Simulation summary

Within HISS, the F interstitial in monoclinic zirconia (total magnetization (μB): 2 for q = +1, 1 for q = 0, metastable minimum for q = 0) (remark: the same atoms are lower as another defect) is found to have a mass-weighted structural difference ΔQ = (Σ mi ΔR_i²)^½ between charge states +1 and 0 of 3.13 amu^½ Å and a maximum ionic displacement between the +1 and 0 charge states of 0.43 Å.

Within r2SCAN+rVV10//rev-vdW-DF2, HCl* dissociation to Cl* and H* on the Ni/Si-terminated NiSi(111) surface (remark: the same calculation in rev-vdW-DF2 missed its lab check) is found to have an activation energy from the adsorbed reactant of 0.01 eV and an apparent activation energy relative to the gas-phase reactant of -0.28 eV.

The C interstitial in monoclinic hafnium oxide (P21/c, No. 14) was studied in DD-RSH-CAM (remark: a further charge may be stable; a lower state may be missing; this method missed its lab check), where its most positive stable charge equals 4 e and its minimum stable charge q_min equals 0.00 e.

Cl_O in a-Ga2O3 (O site, d(Ga–O) = 1.83, 1.91, 1.92 Å in the defect-free cell) was studied in r²SCAN (remark: a learned potential made the glass; not checked against measurements; one site in one model; the ion has left its site, so it's more like an interstitial near a neutral vacancy), where its trap depth Ec − Et (-1/+1) equals -0.34 eV.

Within LDA, polar orthorhombic (Pca21) ZrO2 with Ce on 12.5% of the cation sites ((111) film at 0% biaxial strain, one quasi-random Zr28Ce4O64 cell) (remark: not checked against measurements) is found to have an average clamped static dielectric constant of 27.9, a through-thickness static dielectric constant at fixed strain of 27.6, a mean optical dielectric constant of 5.81, a κ along the long axis a (static, fixed strain) of 23.3, an εb at fixed strain (static) of 29.0 and a static dielectric tensor component ε33 at fixed strain, with 3 along the polar axis c of 31.4.

antipolar orthorhombic (Pbca) ZrO2 with La on 12.5% of the cation sites and compensating vacancies on 3.12% of the O sites, with the dopants filling adjacent cation planes in turn, normal to the polar phase's c axis (Zr28La4O62 supercell, cell shape and volume relaxed to zero stress) was studied in r²SCAN (remark: not checked against measurements; the antipolar phase is strongly distorted), where its relative energy (monoclinic phase = 0) equals -21.0 meV per formula unit.

The 24 Ga atoms in amorphous InGaZnO4 generated with a cooling rate of 270 K/ps (undefected host, quenched structure no. 8) was studied in LAK on r2SCAN geometries (remark: such values missed their lab check; a learned potential made the glass), where its mean absolute ⁷¹Ga NQCC (C_Q) over all Ga nuclei equals 16.8 MHz, its mean absolute ⁷¹Ga quadrupolar coupling constant C_Q over the 17 sites coordinated by 4 O atoms equals 16.7 MHz and its mean absolute ⁷¹Ga quadrupolar coupling constant C_Q over the 6 sites coordinated by 5 O atoms equals 18.9 MHz.

Within ωB97M-V//PBE0-D3(BJ), gaseous Mn(MeCp)2 (remark: a ground state's spin is unsure) is found to have an energy of the sextet relative to the doublet of 10.6 kJ/mol.

Within PBEsol on HSE06 geometries, a defect pair of the H interstitial and the H interstitial in A-lanthanum oxide (charge -1, spin 1/2, about C2 symmetry, nucleus: La with 7 O at 2.35 to 2.74 Å, 4.8 Å from the atom with the most spin, mean of 2 alike) (remark: this charge is never the stable one) is found to have a net spin within the atom's Voronoi cell of 0.005 electrons.

Within r²SCAN, an O atom (bonded to 2 Ga and 2 Zn; 2.83 Å from the defect) at an O vacancy (charge 0; the missing O was bonded to 1 Ga and 3 Zn; nearest metals Ga at 1.6 Å, Zn at 1.8 Å, Zn at 2.5 Å, Zn at 2.7 Å and Ga at 3.6 Å) in amorphous Ga-Zn-O with Ga:Zn = 1:1 (remark: such values missed their lab check; a learned potential made the glass) is found to have a nuclear quadrupole coupling constant C_Q of ¹⁷O of 3.59 MHz and an EFG tensor asymmetry of 0.79.

Within r2SCAN+rVV10, CoCp(CO)2 adsorbed on bare Cu(111) (intact molecule, surface coverage 1.14 nm^-2) (remark: this method missed its lab check) is found to have an E_ads (negative for stable adsorption) of -1.34 eV.

the loss of neutral Si from gas-phase Si(OH)⁺ to give OH⁺ was studied in ωB97M-V//ωB97X-D3(BJ) (remark: not checked against measurements), where its reaction energy for dissociation at 0 K equals 11.65 eV.

The reaction [C8H20NSi]* + HfCp(NMe2)3 → NMe2* + [C8H20NSi]Hf(C5H5)(NMe2)2* (HfCp(NMe2)3 = (cyclopentadienyl)tris(dimethylamido)hafnium) at a full inhibitor layer of butyl(dimethylamino)dimethylsilane (bound by SiMe2(nBu)(NMe2) → SiC8H20N* + ½ H2; 2.0 per nm²), less one molecule per cell, on W(110) (clean surface) (1.48 nm² supercell) was studied in r2SCAN+rVV10, where its shorter reacting Hf-N distance at the transition state equals 3.36 Å, its longer reacting Hf-N distance at the transition state equals 4.79 Å and its interatomic distance between the reacting nitrogen and tungsten atoms at the transition state equals 2.03 Å.

Within scalar-relativistic PBE0, an isolated pair of neutral H and Ga atoms (lowest electronic state found, relative to the separate atoms) (remark: not checked against measurements) is found to have an interaction energy at a separation of 0.05 Å of 6095.1 eV, an interaction energy at a separation of 0.07 Å of 3831.1 eV, an interaction energy at a separation of 0.1 Å of 2254.2 eV, an interaction energy at a separation of 0.125 Å of 1580.8 eV, an interaction energy at a separation of 0.15 Å of 1160.0 eV and an interaction energy at a separation of 0.2 Å of 672.7 eV.

Si on Mo's site in a stack of monoclinic HfO2(010) between Mo(110) electrodes with 5.6 more O per nm² (in the electrode's outer plane at interface 1, at a site bonded to 9 Mo + 2 O, 9.4×10¹³ per cm²) was studied in LAK (remark: one site in one model; includes another atom's leaving its site), where its atoms-in-molecules (AIM) net charge on the silicon atom equals -0.59 e.

Within PBEsol + Boltzmann transport with electron-phonon scattering, BaCd (Pm-3m) (remark: the same calculation in r2SCAN missed its lab check) is found to have a phonon-limited electrical resistivity at 295 K of 22.4 μΩ·cm and an electron mean free path λ at 295 K, from the ρλ product and the phonon-limited resistivity of 6.74 nm.

Antisite Al on the N sublattice in wurtzite aluminum nitride (P63mc, No. 186) (charge +3, spin 1/2, about C1 symmetry, nucleus: Al with 2 N at 2.00 to 2.08 Å and 4 Al at 2.31 to 2.61 Å, part of the defect and with the most spin) was studied in r2SCAN on HSE06 geometries (remark: this charge is never the stable one; the isotropic part lacks core polarization), where its ²⁷Al isotropic hyperfine coupling constant equals 184 MHz and its b(²⁷Al) = (A∥ − A_iso)/2 equals 54.4 MHz.

PtHg4 (Im-3m, No. 229) (DFT-r2SCAN optimised crystal structure) was studied in LAK + Boltzmann transport with a constant mean free path (remark: the same calculation in r2SCAN missed its lab check), where its ordinary low-field Hall coefficient RH at 295 K (negative for electrons) equals 14.9 ×10⁻¹⁰ m³/C.

Interstitial Pt in α-quartz SiO2 (P3221) (charge -1, spin 1/2, about C1 symmetry, nucleus: O with 2 Si at 1.60 to 1.63 Å, 3.17 Å from the atom with the most spin) was studied in HSE06 (remark: this charge is never the stable one), where its ¹⁷O A-tensor eigenvalue of smallest magnitude equals -11.4 MHz, its intermediate-magnitude principal value of the ¹⁷O hyperfine tensor equals -11.5 MHz, its ¹⁷O principal hyperfine coupling constant (largest in magnitude) equals -17.9 MHz and its A_iso^core(¹⁷O) equals 1.35 MHz.

The reaction [C5H14NSi]* + TaCl5 → Cl* + [C5H14NSi]TaCl4* at a full inhibitor layer of (dimethylamino)trimethylsilane (bound by SiMe3(NMe2) → SiC5H14N* + ½ H2; 2.0 per nm²) on Mo(110) (clean surface) (10 Pa gas pressure, 1.54 nm² cell) was studied in transition-state theory on r2SCAN+rVV10 (remark: not checked against measurements; an upper limit; with estimated vibrations), where its log10 of the reaction probability at 400 °C equals 0.0.

A Hf atom (bonded to 6 O at 2.01 to 2.46 Å; 6.0 Å into the amorphous HfO2 from the interface) in a stack of non-crystalline HfO2 layer over a non-crystalline SiO2 underlayer was studied in HSE06 (remark: one small model of the interface), where its ground-state Hf partial charge from intrinsic atomic orbitals equals 1.58 e.

H-terminated Si(100)-(2×1), one H per dimer atom, with 1.7 HF per nm² adsorbed (1.18 nm² surface cell) was studied in r2SCAN+rVV10 (remark: a rebuilt layer, which a real surface needn't reach; from a provisional projection), where its mean F-Si ICOHP for added fluorine bonded to 1 Si equals -8.24 eV and its average F–Si ICOBI of added F atoms coordinated to 1 Si equals 0.66.

Within HSE06 ΔSCF, an N atom (bonded to 1 Si at 1.79 Å and 3 Ga at 1.96 to 2.00 Å; 0.7 Å into the GaN from the interface) in a stack of (1-100) GaN capped with SiO2 (remark: atoms' shifts narrowly missed their lab check; one small model of the interface) is found to have a ΔEB(N 1s) referenced to the average line position inside the GaN of 0.41 eV.

the first intermediate in the aqueous cleavage of the Si-O bond of SiF3-OSiH3 (a cluster model of SiO2) by acid hydrolysis with H3O⁺ (3 further explicit waters, etchant at 1 mol/L, associative path; at this point: adduct) was studied in ωB97M-V/SMD//B3LYP-D4, where its WBI of the Si–O bond to the leaving group equals 0.71, its IAO net charge q(Si) of the central atom equals 2.04 e and its IAO atomic charge on the departing O atom equals -1.03 e.